At the DFT (PBEsol) level, diffusion of the interstitial H along the (112)[1-10] symmetric tilt grain boundary in C11b MoSi2 (remark: not checked against measurements) shows a ΔE_seg (reference: same defect in bulk MoSi2, negative = segregation favored) of -0.92 eV.